Computed values

We ran HSE06 hybrid DFT on AgCd2AlTe4 (I-42m) and found that its a is 6.473 Å, its c lattice constant is 12.61 Å, its ρ is 5.468 g/cm³ and its mean NN distance is 2.706 Å.